At the PBE with saddles level, a layer of TiN (thickness 6 nm) with C atoms along the Σ = 5 (210) CSL boundaries shows a log10(lifetime in hrs) of -0.35, a solution energy of copper of 0.375 eV, an Em(Cu) of 0.856 eV and a grain boundary energy of 1.89 J/m².
According to PBE activation and segregation energies in a Korhonen-type stress, solute and void model, a polycrystal of Cu + 0.15% Zr with 120 nm grains separated by Σ5(310) boundaries has a log10(lifetime in hrs) of 6.39.
According to PBE activation and segregation energies in a Korhonen-type stress, solute and void model, a polycrystal of Cu + 0.15% Y with 90 nm grains separated by Σ5(310) boundaries has a log10(lifetime in hrs) of 3.27.
At the PBE with saddles level, a layer of TiN (thickness 2 nm) with Cl atoms along the Σ = 5 (310) CSL boundaries shows a log10(lifetime in hrs) of 7.96, a solution energy of copper of 1.66 eV, an Em(Cu) of 0.529 eV and a grain boundary energy of -0.734 J/m².
According to PBE activation and segregation energies in a Korhonen-type stress, solute and void model, Cu with 0.072% Ta, 120 nm grains and Σ5(100) twist boundaries has a log10(lifetime in hrs) of 4.36.
According to PBE activation and segregation energies in a Korhonen-type stress, solute and void model, Cu with 0.12% Ta, 200 nm grains and Σ5(100) twist boundaries has a log10(lifetime in hrs) of 4.52.
According to PBE with saddles, 2 nm of TiN with Σ5(210) boundaries lined with O has a log10(lifetime in hrs) of -0.35, a solution energy of copper of 0.380 eV, an Em(Cu) of 0.887 eV and a grain boundary energy of 1.48 J/m².
At the PBE with saddles level, 4 nm of TiN with Σ5(210) boundaries lined with Zr and Cl shows a log10(lifetime in hrs) of 10.9, a solution energy of copper of 1.34 eV, an Em(Cu) of 1.12 eV and a grain boundary energy of 0.034 J/m².